Computed values

1. Ba4AgI5 (space group Immm): r²SCAN+rVV10 net magnetic moment μ 0.00 μB/atom
2. BeTe(001) contacted by Yb3Si5: r²SCAN interface energy E_int -0.35 J m-2
3. YBiO3 (space group R3c), substitutional Fe impurity at the Y site, in the growth that favours it most: r²SCAN with HSE06 band edges (remark: further charges may be stable) formation energy at the VBM for charge state +3 -1.57 eV, formation energy at the VBM for charge state +2 -1.68 eV, formation energy at the VBM for charge state +1 -0.51 eV, formation energy at the VBM for charge state 0 0.64 eV
4. MgCrRh4In2 (space group P4/mmm): r²SCAN with spin–orbit coupling m_orb(Cr) for M ∥ c 0.008 μ_B, orbital moment μL of Cr for spins parallel to the a axis 0.006 μ_B
5. ordered Mg0.25Cd0.75Te (space group Amm2), Cd self-interstitial: r²SCAN+rVV10 with HSE06 band edges (remark: further charges may be stable) (2+/0) defect level above the top of the valence band 1.48 eV, (2+/0) defect level below the bottom of the conduction band 0.43 eV
6. Ni4PtCu4 (space group I4/mmm): r²SCAN EFG Vzz (Pt) 5.33 ×10²¹ V/m², Pt quadrupolar asymmetry parameter ηQ 0.26
7. Ba6GeO2 (space group C2/m): r²SCAN+rVV10 slope of ln(magnetic moment) vs. ln(volume) -0.61
8. K6OCl3 (space group R-3c): r²SCAN+rVV10 K 3p orbital occupancy per atom 5.9, centroid of the occupied K 3p PDOS (E_VBM = 0) -15.43 eV, O 2p orbital occupancy per atom 5.4, centroid of the occupied O 2p PDOS (E_VBM = 0) -1.75 eV, Cl 3p orbital occupancy per atom 5.8, centroid of the occupied Cl 3p PDOS (E_VBM = 0) -5.38 eV
9. Bi3AuSe2 (space group P-3m1), Mössbauer hyperfine parameters of 197Au: r²SCAN+rVV10 QS(Au) 0.03 mm/s
10. Y4Zr3O12 (space group P-1), interstitial Zr: HSE (1+/0) defect level below the bottom of the conduction band 0.93 eV, (0/1-) defect level below the bottom of the conduction band 0.36 eV
11. Os2Al3 (space group I4/mmm): r²SCAN EFG Vzz (Os) -8.18 ×10²¹ V/m², Os quadrupolar asymmetry parameter ηQ 0.00, size of the Os NMR quadrupolar coupling CQ 170 MHz, highest Os NQR frequency 85.0 MHz
12. Cu(111) on Sr-ended SrVO3(001) (cubic perovskite structure): r²SCAN+rVV10 interfacial separation 3.04 Å
13. NbNiTe5 (space group Cmcm), electrons in the conduction band: r²SCAN with spin–orbit coupling (remark: The undoped crystal's own electrons and holes change the coefficient by 10 μV/K or more up to 10²⁰ per cm³ at 300 K, up to 10²⁰ at 600 K and up to 10²¹ at 900 K, and the second set's often at heavier doping and lower temperature too. Those values hang on the overlap, and on giving electrons and holes the same relaxation time. r2SCAN can close a real gap. HSE06 gives these bands no gap) Seebeck coefficient α for a doping density of 1e+18/cm³ at 900 K -3 μV K⁻¹, Seebeck coefficient α for a doping density of 1e+19/cm³ at 900 K -3 μV K⁻¹, Seebeck coefficient α for a doping density of 1e+20/cm³ at 900 K -3 μV K⁻¹
14. Ba3V2S7 (space group P6_3): r²SCAN+rVV10 single-axis rms displacement u_rms (Ba, 298 K) 0.122 Å, single-axis rms displacement u_rms (V, 298 K) 0.097 Å, single-axis rms displacement u_rms (S, 298 K) 0.117 Å
15. BaIrZn2Ge (space group P4/mmm): r²SCAN size of the Ir NMR quadrupolar coupling CQ 96.7 MHz, highest Ir NQR frequency 48.3 MHz
16. CaCu2O4 (space group I41/a), Fe on Cu's site, in equilibrium with the phases into which the crystal would decompose: r²SCAN with HSE06 band edges formation energy (EF = Eg/2) -0.08 eV
17. Ac2BiIrO8 (space group P-1), 193Ir Mössbauer spectrum: r²SCAN QS(Ir) -1.24 mm/s, EFG Vzz (Ir) -7.53 ×10²¹ V/m², Ir quadrupolar asymmetry parameter ηQ 0.63
18. MnPt9Ga2 (space group P4/mmm): r²SCAN with spin–orbit coupling magnetocrystalline anisotropy constant 0.13 MJ/m³, magnetic anisotropy energy (MAE) 0.15 meV per magnetic atom, μ₀H_K 1.1 T, magnetic hardness parameter κ 1.33, theoretical (BH)_max 18 kJ/m³
19. Al5C3N (space group P6_3/mmc), C antisite on the N site, in the growth that favours it most: r²SCAN with HSE06 band edges (remark: further charges may be stable) formation energy (EF = Eg/2) 0.69 eV
20. Zr6CoRh (space group I4/mmm): r²SCAN with spin–orbit coupling orbital moment μL of Rh for spins parallel to the a axis 0.014 μ_B
21. AgAu2Bi (space group P4/mmm): r²SCAN EFG Vzz (Au) -10.3 ×10²¹ V/m², Au quadrupolar asymmetry parameter ηQ 0.00, size of the Au NMR quadrupolar coupling CQ 136 MHz, highest Au NQR frequency 68.0 MHz
22. ScAu3Al7 (space group R-3c): r²SCAN size of the Au NMR quadrupolar coupling CQ 83.6 MHz, highest Au NQR frequency 42.5 MHz
23. MgAgSb (space group I-4c2), interstitial Mg, in the growth that favours it most: r²SCAN with HSE06 band edges (remark: further charges may be stable) formation energy (EF = Eg/2) 1.50 eV
24. CoPdPt (space group Cmcm): r²SCAN with spin–orbit coupling m_orb(Co) for M ∥ c 0.039 μ_B, m_orb(Pd) for M ∥ c 0.024 μ_B, m_orb(Pt) for M ∥ c 0.117 μ_B, Co orbital magnetic moment (spin quantization axis along b) 0.055 μ_B, Pd orbital magnetic moment (spin quantization axis along b) 0.021 μ_B, Pt orbital magnetic moment (spin quantization axis along b) 0.101 μ_B